Calculated properties

| Crystal | Space group | Case | Functional | E_vac − E_VBM [eV] |
|---|---|---|---|---|
| ordered PbZr₀.₂₅Ti₀.₇₅O₃(110) slab | I4mm | top layer a half layer of O, then Pb, from the bulk band edges | hybrid DFT (HSE06) | 5.8 |
| Bi2TiO5 | Cmc21 | (110) surface, ending in Bi over O, from the bulk band edges | hybrid DFT (HSE06) | 6.3 |
| In₂BaO₄(100) slab | P2₁/c | top layer O, then BaIn, from the bulk band edges | hybrid DFT (HSE06) | 6.1 |
| Mg₂Te₃O₈(201) slab | C2/c | top layer Te (out of MgTe), then O, O, O, O, Mg (out of MgTe), Te, MgTe, O, O, O, O, O, O, O, O, MgTe and Te, from the bulk band edges | hybrid DFT (HSE06) | 6.9 |